Compound & System & experiment & Method & Remark & Result \\
\hline
WSSe/ZrSe$_{2}$ heterobilayer & - & - & r2SCAN+rVV10 & - & binding energy per unit area 15.86 meV Å⁻²; interlayer distance 3.466 Å; interface dipole barrier -0.115 eV \\
Si(110)/NiSi interface, with segregated Al & - & - & r2SCAN & - & interfacial energy γ 1.16 J m-2 \\
In$_{0.25}$Ga$_{0.75}$As$_{0.0625}$Sb$_{0.9375}$–In$_{0.4375}$Al$_{0.5625}$As$_{0.5}$Sb$_{0.5}$ heterointerface (substrate: GaSb(001)) & - & - & HSE06 + SOC & - & conduction band offset (In$_{0.4375}$Al$_{0.5625}$As$_{0.5}$Sb$_{0.5}$ relative to In$_{0.25}$Ga$_{0.75}$As$_{0.0625}$Sb$_{0.9375}$) 0.219 eV; valence band offset (In$_{0.25}$Ga$_{0.75}$As$_{0.0625}$Sb$_{0.9375}$ relative to In$_{0.4375}$Al$_{0.5625}$As$_{0.5}$Sb$_{0.5}$) 0.553 eV; computed E$_{g}$(In$_{0.25}$Ga$_{0.75}$As$_{0.0625}$Sb$_{0.9375}$) 0.345 eV; computed E$_{g}$(In$_{0.4375}$Al$_{0.5625}$As$_{0.5}$Sb$_{0.5}$) 1.117 eV \\
I4/mmm Cs2HgO2(001) on R-3m Ge4As2Te7(0001) & - & - & r2SCAN+rVV10 & - & interface separation energy 0.24 J m-2; shortest film–substrate distance 3.83 Å; potential step due to the interface dipole -1.71 eV \\
3C-SiC(001)/Ti$_{5}$Ge$_{3}$ interface & - & - & r2SCAN & - & interfacial energy γ 2.04 J m-2 \\
Ga substituting for Si at the type-A CoSi$_{2}$(111)/Si(111) interface & 1.95×10¹⁴ per cm² & - & HSE06 & an idealized interface; the same calculation in r2SCAN failed its lab check & electron barrier height 0.59 eV; SBH for holes 0.57 eV \\
F-43m InSb(100) on P3121 Te(10-10) & - & - & r2SCAN+rVV10 with HSE06 band edges & - & valence band offset (InSb relative to Te) 0.35 eV; conduction band offset (InSb relative to Te) 0.02 eV \\
PdCoO$_{2}$(0001) deposited on NaH(100) & - & - & r2SCAN+rVV10 with HSE06 band edges & this method failed a lab check: a barrier's change between two metals on one substrate & electron barrier height 0.50 eV; hole barrier height 4.40 eV \\
amorphous SiO2/largely crystalline HfO2 with an oxide layer of 75% Ga and 25% La & - & - & r2SCAN with HSE06's opening & a learned potential made the glass & computed energy gap of the slab 4.977 eV \\
monolayer ZrNCl on 1T-TaS2 & - & - & r2SCAN+rVV10 with HSE06 band edges & this method failed a lab check: a barrier's change between two contacts, against spectra & electron barrier height 0.667 eV; hole barrier height 2.214 eV \\
Ge(100)/Si(100) interface, coincidence cell 2 & - & the interface of Si with Ge: conduction band offset 0.222 eV (in size, 298 K, n-Ge on p-Si heterojunction, capacitance-voltage) & r2SCAN+rVV10 with dielectric-dependent hybrid r2SCAN band edges & this method missed its lab check & conduction band offset (Ge relative to Si) 0.24 eV \\
WSTe/MoS$_{2}$ heterobilayer & - & - & r2SCAN+rVV10 with HSE06 band edges & this method failed a lab check: barrier for holes & valence band offset (MoS$_{2}$ relative to WSTe) -1.529 eV \\
Pm-3m ZrRh3(100) on Pbca PdS2(001) & - & - & r2SCAN+rVV10 & this method failed a lab check: work of separation & interface separation energy 2.41 J m-2 \\
Pm-3m LaZn(100) on P4/nmm NdSF(001) & - & - & r2SCAN+rVV10 & - & shortest film–substrate distance 2.86 Å; potential step due to the interface dipole -1.51 eV \\
ScB$_{2}$(0001) on top of Al(111) & - & - & r2SCAN+rVV10 & - & interface separation energy 3.60 J m-2; shortest film–substrate distance 2.12 Å; V$_{CPD}$ 1.52 eV \\
NbAs$_{2}$(20-1) on top of RbNdSe$_{2}$(10-11) & - & - & r2SCAN+rVV10 & - & shortest film–substrate distance 2.48 Å; potential step due to the interface dipole 1.72 eV \\
Pm-3m NbO(110) on I-42d ZnSnAs2(110) & - & - & r2SCAN+rVV10 & this method failed a lab check: work of separation & interface separation energy 2.14 J m-2 \\
CuAl$_{2}$(101) on top of Ca$_{3}$BiN(100) & - & - & r2SCAN+rVV10 & this method failed a lab check: work of separation & interface separation energy 1.58 J m-2 \\
largely disordered HfSr on top of a-Al$_{2}$O$_{3}$, with 2 O/nm² at the interface & - & - & r2SCAN with HSE06 band edges & a learned potential made the glass; doubtful & hole barrier height 5.114 eV \\
crystalline MoAlC$_{2}$ on top of a-HfO$_{2}$, with 7 O/nm² at the interface & - & - & r2SCAN with HSE06 band edges & a learned potential made the glass; doubtful & hole barrier height 3.978 eV \\
R-3m As(0001) on P-43m Cu3NbSe4(110) & - & - & r2SCAN+rVV10 with HSE06 band edges & this method failed a lab check: a barrier's change between two metals on one substrate & electron barrier height 1.55 eV; hole barrier height 0.60 eV \\
LuSi on Si(110), with segregated Li & - & - & r2SCAN & - & interfacial energy γ 0.64 J m-2 \\
InAlP (31.25% In)–SiGe (87.5% Ge) heterointerface (substrate: Ge(110)) & - & - & HSE06 + SOC & this method failed a lab check: barrier for electrons & conduction band offset (Si$_{0.125}$Ge$_{0.875}$ relative to In$_{0.3125}$Al$_{0.6875}$P) -0.055 eV \\
CrSb(0001) on top of Ni(111) & - & - & r2SCAN+rVV10 & - & interface separation energy 2.69 J m-2; shortest film–substrate distance 2.41 Å; V$_{CPD}$ -1.66 eV \\
R-3c Ni3C(10-14) on Fm-3m Rb2PtCl6(100) & - & - & r2SCAN+rVV10 & this method failed a lab check: work of separation & interface separation energy 0.42 J m-2 \\
MgGeP$_{2}$(110)/CuAlSe$_{2}$(110) interface & - & - & r2SCAN+rVV10 with dielectric-dependent hybrid r2SCAN band edges & not checked against measurements & valence band offset (MgGeP$_{2}$ relative to CuAlSe$_{2}$) -0.07 eV; conduction band offset (MgGeP$_{2}$ relative to CuAlSe$_{2}$) -0.37 eV \\
BaSnO$_{3}$–Sr$_{0.5}$Ca$_{0.5}$Zr$_{0.75}$Hf$_{0.25}$O$_{3}$ heterointerface (substrate: BaSnO$_{3}$(001)) & - & - & a dielectric-dependent hybrid + SOC & this method failed a lab check: barrier for electrons & conduction band offset (Sr$_{0.5}$Ca$_{0.5}$Zr$_{0.75}$Hf$_{0.25}$O$_{3}$ relative to BaSnO$_{3}$) 3.013 eV \\
largely disordered VZr on top of a-Al$_{2}$O$_{3}$, with 7 O/nm² at the interface & - & - & r2SCAN with HSE06 band edges & a learned potential made the glass; doubtful & hole barrier height 4.718 eV \\
CdZnTe$_{2}$(112) [zincblende (110)]/CuAlTe$_{2}$(110) interface & - & - & r2SCAN+rVV10 with HSE06 band edges & not checked against measurements & valence band offset (CdZnTe$_{2}$ relative to CuAlTe$_{2}$) -0.14 eV; conduction band offset (CdZnTe$_{2}$ relative to CuAlTe$_{2}$) -0.73 eV \\
La$_{2}$Zr$_{2}$O$_{7}$(110) on top of PrAlO$_{3}$(10-14) & - & - & r2SCAN+rVV10 & - & interface separation energy 0.87 J m-2; shortest film–substrate distance 2.07 Å; potential step due to the interface dipole -0.72 eV \\
monolayer WSi2N4 on Zn(0001) & - & - & r2SCAN+rVV10 with HSE06 band edges & this method failed a lab check: a barrier's change between two contacts, against spectra & electron barrier height 0.962 eV; hole barrier height 1.732 eV \\
I41md NbAs(101) on P21/c NdPO4(010) & - & - & r2SCAN+rVV10 with HSE06 band edges & this method failed a lab check: a barrier's change between two metals on one substrate; 4f levels left out & electron barrier height 3.21 eV; hole barrier height 4.31 eV \\